Simulation summary

orthorhombic LiScUSe4 [Imma] / HSE / theoretical least direct gap: 2.07 eV
orthorhombic CsCo2PaO6 [Cmcm] / HSE / theoretical least direct gap: 3.44 eV / theoretical band gap with spin-orbit coupling: 3.31 eV
monoclinic RbOH (rubidium hydroxide) [P2_1/m] / HSE / theoretical least direct gap: 5.00 eV / theoretical band gap with spin-orbit coupling: 4.93 eV
monoclinic BaU2S5 [P2_1/c] / HSE / theoretical least direct gap: 1.82 eV
trigonal KInBr3 [P-3] / r²SCAN+rVV10 / theoretical least direct gap: 2.83 eV
SbNS [P21/c] / HSE / theoretical least direct gap: 2.34 eV / theoretical band gap with spin-orbit coupling: 1.82 eV / theoretical least direct gap with spin-orbit coupling: 2.29 eV
trigonal CeFeBr6 [P-31m] / HSE / theoretical least direct gap: 2.06 eV
rhombohedral NaAgCl2 [R-3m] / HSE / theoretical least direct gap: 4.22 eV / theoretical band gap with spin-orbit coupling: 4.06 eV
Cs4FeSe4 [P42/nmc] / HSE / theoretical least direct gap: 0.55 eV
monoclinic ordered Sn0.5Si3.5N5 [Pc] / r²SCAN / theoretical least direct gap: 3.45 eV / theoretical band gap with spin-orbit coupling: 3.08 eV
Li2CuPuCl8 [P-1] / HSE / theoretical least direct gap: 2.39 eV
monoclinic CsOsOBr4 [C2/m] / HSE / theoretical least direct gap: 0.32 eV
trigonal RbMnPuBr6 [P-31c] / HSE / theoretical least direct gap: 3.48 eV
orthorhombic BaO2 (barium peroxide) [Pnma] / HSE / theoretical least direct gap: 5.17 eV / theoretical band gap with spin-orbit coupling: 5.12 eV
monoclinic Fe4O5F3 [Pc] / HSE / theoretical least direct gap: 2.11 eV
CH3CoNa3O7P2 [P21/m] / HSE / theoretical least direct gap: 4.70 eV
monoclinic Ta2RhIrGe2 [Pm] / HSE / theoretical least direct gap: 1.62 eV / theoretical band gap with spin-orbit coupling: 1.58 eV / theoretical least direct gap with spin-orbit coupling: 1.58 eV
double perovskite Cs2KEuCl6 / r²SCAN+rVV10 / theoretical least direct gap: 0.65 eV
orthorhombic Fr3InBi2 [Ibam] / r²SCAN+rVV10 / theoretical least direct gap: 0.13 eV / theoretical band gap with spin-orbit coupling: 0.00 eV
HoTaO4 [P2/c] / GW (G0W0@r²SCAN) (remark: 4f levels left out) / theoretical least direct gap: 6.74 eV / quasiparticle weight at valence top: 0.78 / quasiparticle weight at conduction bottom: 0.82 / theoretical band gap with spin-orbit coupling: 6.25 eV / theoretical least direct gap with spin-orbit coupling: 6.66 eV
monoclinic C12H13NO3S [P2_1] / HSE / theoretical least direct gap: 4.88 eV / theoretical band gap with spin-orbit coupling: 4.88 eV
rhombohedral BiMgCo3O8 [R-3m] / r²SCAN+U / theoretical least direct gap: 0.77 eV / theoretical band gap with spin-orbit coupling: 0.30 eV / theoretical least direct gap with spin-orbit coupling: 0.77 eV
trigonal TlYHgF6 [P312] / r²SCAN / theoretical least direct gap: 3.53 eV / theoretical band gap with spin-orbit coupling: 3.31 eV
Tl2SnTeO6 [P-31c] / r²SCAN+rVV10 / theoretical least direct gap: 2.48 eV / theoretical band gap with spin-orbit coupling: 2.40 eV
K2UTiSe4 [P2/m] / HSE / theoretical least direct gap: 1.19 eV
orthorhombic Sr2Cu2FeAlO7 [Ima2] / r²SCAN+U / theoretical least direct gap: 1.39 eV
rhombohedral LiSc2TaO6 [R3] / HSE / theoretical least direct gap: 6.02 eV / theoretical band gap with spin-orbit coupling: 5.87 eV / theoretical least direct gap with spin-orbit coupling: 5.95 eV
Y2NiAlO6 [P21/c] / HSE / theoretical least direct gap: 2.34 eV
Ba2LaAg5S6 [C2/m] / HSE / theoretical least direct gap: 2.43 eV / theoretical band gap with spin-orbit coupling: 2.24 eV
monoclinic C12H10CuN2O6 [Cc] / HSE / theoretical least direct gap: 2.64 eV
monoclinic HoScO2Se [P2_1/m] / r²SCAN (remark: 4f levels left out) / theoretical least direct gap: 3.32 eV
orthorhombic Pb2OBrF [Cmme] / HSE / theoretical least direct gap: 3.56 eV / theoretical band gap with spin-orbit coupling: 3.02 eV / theoretical least direct gap with spin-orbit coupling: 3.38 eV